Computed values

## Mg15PdHf16N32 [I-4m2, No. 119]
DFT (r2SCAN) results
incompressibility: 204 GPa

## ordered Ga0.2Al0.8Sb [Cmc21, No. 36]
r2SCAN+rVV10 results
incompressibility: 57 GPa

## Ru3Be [R-3m, No. 166]
DFT (r2SCAN) results
incompressibility: 256 GPa

## Ba2GaTaO6 [P63mc]
DFT (r2SCAN) results
incompressibility: 155 GPa

## Mg6HfO8 [Fm-3m, No. 225]
DFT (r2SCAN) results
incompressibility: 138 GPa

## Ba4P2S [Pnma, No. 62]
r2SCAN+rVV10 results
incompressibility: 33 GPa

## Al2BN3 [Cmc21]
DFT (r2SCAN) results
incompressibility: 253 GPa

## GaTi2VO8 [Pc]
r2SCAN+rVV10 results
incompressibility: 219 GPa